Computed values

formula & symmetry & system & method & computed band gap E$_{g}$ [eV] & measured \\
\hline
Cu$_{2}$PdAuSn$_{2}$ & #129 & - & HSEsol & 0.0 & - \\
rutile MoO2 & P42/mnm & +1.5% biaxial strain in the (110) plane & TM & 0.0 & - \\
sodium cyanide & #9 & at 0.5 GPa & GGA-PBEsol & 4.8 & - \\
HfTiVSe$_{6}$ & #8 & - & HSE06+D3(BJ) & 0.0 & - \\
C$_{6}$H$_{4}$S$_{4}$ & #14 & at 3 GPa & HSE06+D3(BJ) & 1.8 & - \\
hexagonal WSi2 & P6222 & - & SCAN & 0.3 & WSi2 (hexagonal, P6222): band gap = 0.4 eV (film, resistivity vs temperature) \\
C$_{18}$H$_{12}$IN$_{3}$O$_{3}$ & #2 & - & GW (G0W0 from r²SCAN) & 4.1 & - \\
Al2Se3S2 & Cm & - & r²SCAN+rVV10 & 1.5 & - \\